First-principles data

At the r²SCAN+rVV10 level, the band of the bend of CH bonded to two C and Ru (mixed with the C-C stretch of CH bonded to two C and Ru; the highest in wavenumber of 5 such; 2 modes per cell) at the reacting site before the step O-Ru(C5H5)* + H2O → O-Ru(OH)* + CpH (earlier: RuCp2 binds at O-H and loses Cp as CpH) on Q³ α-cristobalite SiO2(101) surface (4.9 SiOH nm⁻²) (cell area 1.6 nm²) (remark: not checked against measurements) shows an infrared intensity (per cell, field normal to the surface) of 0.6 km/mol.
According to GGA-PBEsol, the band of the scissor of BH2 bonded to B and N (2 modes per cell) at the reacting site after the step N-H* + B2H6 → N-B2H5* + H2 on (0001) face of beta-Si3N4 carrying 6.0 NH2 sites and 6.0 NH sites per nm² (cell area 1.5 nm²) (remark: not checked against measurements; the product may have lower forms) has an infrared intensity (per cell, field normal to the surface) of 13 km/mol.